First-principles data

amorphous SiO2 with an orthorhombic Hf0.5Zr0.5O2(100) overlayer, Hf atom (bonded to 5 O at 1.94 to 2.16 Å; 2.3 Å from the defect's centre; 1.0 Å into the orthorhombic Hf0.5Zr0.5O2 from the interface) at an O vacancy (charge +2; 0.6 Å into the amorphous SiO2 from the interface) in a stack | HSE06 ΔSCF (remark: atoms' shifts narrowly missed their lab check; one small model of the interface; the alloy is an ordered stand-in; includes a wider rearrangement of the stack; atoms move off their sites; the frozen core made Hf's shifts 21% too large in test molecules) | chemical shift of the Hf 4f line relative to its mean in defect-free orthorhombic Hf0.5Zr0.5O2: 0.69 eV
a-HfO2/a-SiO2 stack, Hf atom (bonded to 5 O at 1.96 to 2.28 Å and 2 H at 2.00 to 2.33 Å; bonded to the added H; 1.5 Å into the amorphous HfO2 from the interface) at an O vacancy with added 2 H (charge 0; 0.6 Å into the amorphous HfO2 from the interface) in a stack | PBEsol ΔSCF on HSE06 geometries (remark: atoms' shifts narrowly missed their lab check; one small model of the interface; includes a wider rearrangement of the stack; the frozen core made Hf's shifts 21% too large in test molecules) | Hf 4f binding energy shift with respect to the same atom without the defect: 0.12 eV | ΔEB^initial(Hf 4f) vs. the same atom without the defect: 0.28 eV | Hf 4f chemical shift due to final-state effects, relative to the same atom in the defect-free system: -0.16 eV
metal-insulator-metal stack of monoclinic (010) HfO2 with (001) TiN electrodes and an additional oxygen dose of 7.5 × 10¹⁴ atoms/cm², Hf atom (bonded to 7 O at 2.01 to 2.30 Å; 3.1 Å from the defect's centre; 3.1 Å into the monoclinic HfO2(010) from the electrode's outer plane) at interstitial H (2.1 Å into the monoclinic HfO2(010) from the electrode's outer plane) in a stack | PBEsol ΔSCF on r2SCAN geometries (remark: atoms' shifts narrowly missed their lab check; one small model of the interface; the frozen core made Hf's shifts 21% too large in test molecules) | Hf 4f binding energy shift with respect to the same atom without the defect: 0.33 eV | ΔEB^initial(Hf 4f) vs. the same atom without the defect: 0.32 eV | Hf 4f chemical shift due to final-state effects, relative to the same atom in the defect-free system: 0.01 eV
La-incorporated HfO2/SiO2 on Si(001), Hf atom (bonded to 7 O at 2.02 to 2.33 Å; 2.1 Å into the amorphous HfO2 from the SiO2/HfO2 interface nearest the channel's lower face) in a stack | PBEsol ΔSCF on HSE06 geometries (remark: atoms' shifts narrowly missed their lab check; one small model of the interface; a final state kept from drawing electrons into an empty level; the frozen core made Hf's shifts 21% too large in test molecules) | Hf 4f XPS peak shift towards higher binding energy from the average position inside the amorphous HfO2: -0.18 eV | ΔEB(Hf 4f, initial state) relative to the amorphous HfO2 interior mean: -0.18 eV | electronic relaxation contribution to the Hf 4f BE shift from the average over interior hafnium atoms of the amorphous HfO2: 0.00 eV
monoclinic HfO2(001) between Ti3AlC(001) electrodes, Hf atom (bonded to 4 O at 1.98 to 2.47 Å, 1 Al at 2.97 Å and 1 Ti at 3.19 Å; 3.4 Å from the defect's centre; 2.6 Å into the monoclinic HfO2(001) from the electrode's outer plane) at F on O's site (2.7 Å into the monoclinic HfO2(001) from the electrode's outer plane) in a stack | PBEsol ΔSCF on r2SCAN geometries (remark: atoms' shifts narrowly missed their lab check; one small model of the interface; atoms move off their sites; the stack's own moments are left out; without the defect, a final state screened by an electron from the metal, up to 1 eV under the poorly screened one; a final state screened by an electron from the metal, up to 1 eV under the poorly screened one; the frozen core made Hf's shifts 21% too large in test molecules) | Hf 4f binding energy shift with respect to the same atom without the defect: -0.29 eV | ΔEB^initial(Hf 4f) vs. the same atom without the defect: -0.22 eV | Hf 4f chemical shift due to final-state effects, relative to the same atom in the defect-free system: -0.07 eV
a-HfO2/a-InGaZn4O7 stack, Hf atom (bonded to 5 O at 2.02 to 2.31 Å and 1 Ga at 3.13 Å; 2.0 Å from the defect's centre; 0.3 Å into the amorphous HfO2 from the interface) at an O vacancy (charge 0; 0.6 Å into the amorphous InGaZn4O7 from the interface) in a stack | r2SCAN ΔSCF on HSE06 geometries (remark: atoms' shifts narrowly missed their lab check; one small model of the interface; the frozen core made Hf's shifts 21% too large in test molecules) | ΔEB(Hf 4f) referenced to the average line position inside the a-HfO2 layer without the defect: -0.04 eV
GaN(0001) with an overlayer of HfO2, Hf atom (bonded to 4 O at 2.07 to 2.12 Å and 3 N at 2.42 to 2.61 Å; 2.6 Å from the defect's centre; 0.8 Å into the amorphous HfO2 from the interface at the N face (000-1) of GaN) at an N dangling bond (backed by three Ga) (charge -1; 0.9 Å into the GaN from the interface at the N face (000-1) of GaN) in a stack | HSE06 ΔSCF (remark: atoms' shifts narrowly missed their lab check; one small model of the interface; the frozen core made Hf's shifts 21% too large in test molecules) | Hf 4f binding energy shift with respect to the same atom without the defect: -0.20 eV
amorphous Al2O3 with an orthorhombic Hf0.5Zr0.5O2(100) overlayer, Hf atom (bonded to 6 O at 2.07 to 2.32 Å; 2.1 Å from the defect's centre; 1.1 Å into the orthorhombic Hf0.5Zr0.5O2 from the interface) at an O vacancy (charge 0; at the interface) in a stack | r2SCAN ΔSCF on HSE06 geometries (remark: atoms' shifts narrowly missed their lab check; one small model of the interface; the alloy is an ordered stand-in; the frozen core made Hf's shifts 21% too large in test molecules) | Hf 4f binding energy shift with respect to the same atom without the defect: -0.93 eV
a-HfO2/a-InGaZnO4 stack, Hf atom (bonded to 6 O at 2.01 to 2.23 Å; 2.3 Å from the defect's centre; 0.4 Å into the amorphous HfO2 from the interface) at an O vacancy (charge 0; 0.9 Å into the amorphous InGaZnO4 from the interface) in a stack | HSE06 ΔSCF (remark: atoms' shifts narrowly missed their lab check; one small model of the interface; the frozen core made Hf's shifts 21% too large in test molecules) | ΔEB(Hf 4f) referenced to the average line position inside the a-HfO2 layer without the defect: -0.17 eV
single-layer WS2 with an amorphous HfO2 overlayer, Hf atom (bonded to 6 O at 2.05 to 2.23 Å; 2.4 Å from the defect's centre; 5.6 Å into the amorphous HfO2 from the interface) at an O vacancy (charge +2; 6.2 Å into the amorphous HfO2 from the interface) in a stack | r2SCAN ΔSCF on HSE06+D3(BJ) geometries (remark: atoms' shifts narrowly missed their lab check; one small model of the interface; includes a wider rearrangement of the stack; the frozen core made Hf's shifts 21% too large in test molecules) | ΔEB(Hf 4f) referenced to the average line position inside the a-HfO2 layer without the defect: 0.93 eV
Hf0.5Zr0.5O2/SiO2 on Si(001), Hf atom (bonded to 1 H at 2.00 Å and 6 O at 2.06 to 2.28 Å; bonded to the added H; 4.8 Å into the amorphous Hf0.5Zr0.5O2 from the SiO2/Hf0.5Zr0.5O2 interface nearest the channel's upper face) at interstitial H (charge -1; 4.4 Å into the amorphous Hf0.5Zr0.5O2 from the SiO2/Hf0.5Zr0.5O2 interface nearest the channel's lower face) in a stack | HSE06 ΔSCF (remark: atoms' shifts narrowly missed their lab check; one small model of the interface; includes a wider rearrangement of the stack; a final state kept from drawing electrons into an empty level; the frozen core made Hf's shifts 21% too large in test molecules; not converged with the cell's size) | ΔEB(Hf 4f) referenced to the average line position inside the a-Hf0.5Zr0.5O2 layer without the defect: -0.20 eV
baddeleyite-type HfO2, aluminum replacing hafnium complexed with lanthanum replacing hafnium (Al_Hf–La_Hf), charge -2, atom: Hf with 7 O at 2.06 to 2.30 Å, 3.3 Å from the defect | HSE06 ΔSCF on r2SCAN geometries (remark: such values missed their lab check, which had only other elements; the frozen core may make Hf's shifts 10 to 20% too large) | Hf 4f core-level shift relative to the perfect crystal: -0.74 eV
a-HfO2/a-Al2O3 stack, Hf atom (bonded to 1 H at 1.98 Å and 5 O at 2.00 to 2.16 Å; bonded to the added H; 0.9 Å into the amorphous HfO2 from the interface) at interstitial H (charge -1; 2.3 Å into the amorphous HfO2 from the interface) in a stack | PBEsol ΔSCF on HSE06 geometries (remark: atoms' shifts narrowly missed their lab check; one small model of the interface; the frozen core made Hf's shifts 21% too large in test molecules) | Hf 4f binding energy shift with respect to the same atom without the defect: -0.56 eV | ΔEB^initial(Hf 4f) vs. the same atom without the defect: -0.46 eV | Hf 4f chemical shift due to final-state effects, relative to the same atom in the defect-free system: -0.10 eV
a-HfO2/a-In3GaZn2O8 stack, Hf atom (bonded to 6 O at 1.98 to 2.28 Å; 3.0 Å from the defect's centre; 1.7 Å into the amorphous HfO2 from the interface) at N on O's site with added H (charge +6; 1.2 Å into the amorphous In3GaZn2O8 from the interface) in a stack | HSE06 ΔSCF (remark: atoms' shifts narrowly missed their lab check; one small model of the interface; includes a wider rearrangement of the stack; atoms move off their sites; the frozen core made Hf's shifts 21% too large in test molecules) | Hf 4f binding energy shift with respect to the same atom without the defect: 1.51 eV
single-layer WSe2 with an amorphous HfO2 overlayer, Hf atom (bonded to 7 O at 2.05 to 2.50 Å and 1 Cl at 2.38 Å; bonded to the added Cl; 2.8 Å into the amorphous HfO2 from the interface) at an O dangling bond (backed by one Hf) with Cl in place of the O (charge 0; 1.2 Å into the amorphous HfO2 from the interface) in a stack | HSE06 ΔSCF on HSE06+D3(BJ) geometries (remark: atoms' shifts narrowly missed their lab check; one small model of the interface; the frozen core made Hf's shifts 21% too large in test molecules) | Hf 4f binding energy shift with respect to the same atom without the defect: 0.25 eV
orthorhombic Hf0.5Zr0.5O2 between TiN(111) electrodes, Hf atom (bonded to 5 O at 2.01 to 2.20 Å and 1 Ti at 3.43 Å; 2.5 Å from the defect's centre; 2.8 Å into the orthorhombic Hf0.5Zr0.5O2 from the electrode's outer plane that the polarization points away from) at an O vacancy (1.4 Å outside the electrode's outer plane that the polarization points away from) in a stack | PBEsol ΔSCF on r2SCAN geometries (remark: atoms' shifts narrowly missed their lab check; one small model of the interface; the stack's own moments are left out; without the defect, a final state screened by an electron from the metal, up to 1 eV under the poorly screened one; a final state screened by an electron from the metal, up to 1 eV under the poorly screened one; the frozen core made Hf's shifts 21% too large in test molecules) | Hf 4f binding energy shift with respect to the same atom without the defect: -0.30 eV | ΔEB^initial(Hf 4f) vs. the same atom without the defect: -0.26 eV | Hf 4f chemical shift due to final-state effects, relative to the same atom in the defect-free system: -0.04 eV
β-Ga2O3 [C2/m], Hf on Ga's site next to Mg on Ga's site, charge 0, on the Ga site with 6 O at 1.94 to 2.07 Å, atom: Hf with 6 O at 1.97 to 2.19 Å, part of the defect | HSE06 ΔSCF on r2SCAN geometries (remark: such values missed their lab check, which had only other elements; the frozen core may make Hf's shifts 10 to 20% too large) | Hf 4f core-level binding energy shift relative to substitutional Hf on the Ga site in charge state +1: -0.54 eV
β-Si3N4, hafnium replacing silicon complexed with a vacancy on the nitrogen sublattice (Hf_Si–V_N), charge +3, on the N site with 3 Si at 1.73 Å, atom: Hf with 6 N at 1.98 to 2.94 Å, part of the defect | HSE06 ΔSCF on r2SCAN geometries (remark: such values missed their lab check, which had only other elements; the frozen core may make Hf's shifts 10 to 20% too large) | Hf 4f core-level binding energy shift relative to substitutional Hf on the Si site in charge state 0: 2.98 eV
Si(001)–HfO2 interface, Hf atom (bonded to 7 O at 2.06 to 2.23 Å; bonded to the added O; 2.3 Å into the amorphous HfO2 from the interface) at a Si dangling bond (backed by three Si) with added O (charge -1; 0.1 Å into the amorphous HfO2 from the interface) in a stack | PBEsol ΔSCF on HSE06 geometries (remark: atoms' shifts narrowly missed their lab check; one small model of the interface; the frozen core made Hf's shifts 21% too large in test molecules) | ΔEB(Hf 4f) referenced to the average line position inside the a-HfO2 layer without the defect: -0.43 eV | initial-state Hf 4f CLS vs. the mean line of the defect-free a-HfO2 interior: -0.22 eV | final-state contribution to the Hf 4f core-level shift relative to the mean line inside defect-free amorphous HfO2: -0.21 eV
a-HfO2/a-In2O3 stack, Hf atom (bonded to 6 O at 2.11 to 2.23 Å and 1 F at 2.11 Å; bonded to the added F; 5.2 Å into the amorphous HfO2 from the interface) at an O vacancy with added F (charge +1; 5.5 Å into the amorphous HfO2 from the interface) in a stack | r2SCAN ΔSCF on HSE06 geometries (remark: atoms' shifts narrowly missed their lab check; one small model of the interface; the frozen core made Hf's shifts 21% too large in test molecules) | Hf 4f binding energy shift with respect to the same atom without the defect: 0.57 eV
amorphous HfO2 on monolayer MoS2, Hf atom (bonded to 6 O at 1.96 to 2.30 Å; 1.9 Å from the defect's centre; 2.2 Å into the amorphous HfO2 from the interface) at an O vacancy (charge +2; 1.1 Å into the amorphous HfO2 from the interface) in a stack | PBEsol ΔSCF on HSE06+D3(BJ) geometries (remark: atoms' shifts narrowly missed their lab check; one small model of the interface; the defect has rebonded away from its first site; the frozen core made Hf's shifts 21% too large in test molecules) | ΔEB(Hf 4f) referenced to the average line position inside the a-HfO2 layer without the defect: 0.66 eV | initial-state Hf 4f CLS vs. the mean line of the defect-free a-HfO2 interior: 0.70 eV | final-state contribution to the Hf 4f core-level shift relative to the mean line inside defect-free amorphous HfO2: -0.04 eV